Computed values

InAl3N4 [R3m] by SevenNet-0 (machine-learned potential) → formation energy per atom -0.97 eV atom⁻¹
IrPdCuGa [F-43m, cubic] by HSE06 → density of electronic states g(E) within roughly 0.4 eV on either side of the Fermi level 0.257 states/eV per atom
Ca3CuN2O [P4/mmm], (110) surface, 7.4 Å film by BEEF-vdW → WF 3.57 eV
Mo2N3(010) slab [Cm, monoclinic], 8.5 Å thin film by optB88-vdW → theoretical band-gap energy 0.00 eV